DFT results

When MgRh2Ga (P4/mmm) is calculated with DFT-r2SCAN, the C_abs/V of a small sphere in water (400–700 nm) is 18 μm²/μm³ and the C_abs/V of a small sphere in water (700–1350 nm) is 7.7 μm²/μm³.

We ran DFT-r2SCAN on BaPd6Si4 (P-6m2, No. 187) and found that its C_abs/V of a small sphere in water (400–700 nm) is 20 μm²/μm³ and its C_abs/V of a small sphere in water (700–1350 nm) is 5.7 μm²/μm³.

We ran DFT-r2SCAN on LaMgIr2Ge2 (P-3m1, No. 164) and found that its C_abs/V of a small sphere in water (400–700 nm) is 21 μm²/μm³ and its C_abs/V of a small sphere in water (700–1350 nm) is 6.2 μm²/μm³.

We ran DFT-r2SCAN on Rh2AuSn (Fm-3m, No. 225) and found that its C_abs/V of a small sphere in water (400–700 nm) is 18 μm²/μm³ and its C_abs/V of a small sphere in water (700–1350 nm) is 5.1 μm²/μm³.

When HfRhIrGa (I-4m2) is calculated with DFT-r2SCAN, the C_abs/V of a small sphere in water (400–700 nm) is 13 μm²/μm³ and the C_abs/V of a small sphere in water (700–1350 nm) is 3.0 μm²/μm³.

When SrPdPtAl5 (Imm2, No. 44) is calculated with DFT-r2SCAN, the C_abs/V of a small sphere in water (400–700 nm) is 17 μm²/μm³ and the C_abs/V of a small sphere in water (700–1350 nm) is 5.1 μm²/μm³.

When Cu2GeTe2S (Imm2, No. 44) is calculated with DFT-r2SCAN, the C_abs/V of a small sphere in water (400–700 nm) is 12 μm²/μm³ and the C_abs/V of a small sphere in water (700–1350 nm) is 8.6 μm²/μm³.

We ran DFT-r2SCAN on ZnSn4 (I4/mmm, No. 139) and found that its C_abs/V of a small sphere in water (400–700 nm) is 8.6 μm²/μm³ and its C_abs/V of a small sphere in water (700–1350 nm) is 0.94 μm²/μm³.

When Sr5Cu3 (I4/mcm, No. 140) is calculated with DFT-r2SCAN, the C_abs/V of a small sphere in water (400–700 nm) is 44 μm²/μm³ and the C_abs/V of a small sphere in water (700–1350 nm) is 6.0 μm²/μm³.

We ran DFT-r2SCAN on MgHfZrCu (P4mm) and found that its C_abs/V of a small sphere in water (400–700 nm) is 15 μm²/μm³ and its C_abs/V of a small sphere in water (700–1350 nm) is 4.0 μm²/μm³.

When Tb2Au2In (P4/mbm) is calculated with DFT-r2SCAN, the C_abs/V of a small sphere in water (400–700 nm) is 19 μm²/μm³ and the C_abs/V of a small sphere in water (700–1350 nm) is 4.6 μm²/μm³.

We ran DFT-r2SCAN on ErAuIn (P-62m) and found that its C_abs/V of a small sphere in water (400–700 nm) is 15 μm²/μm³ and its C_abs/V of a small sphere in water (700–1350 nm) is 3.4 μm²/μm³.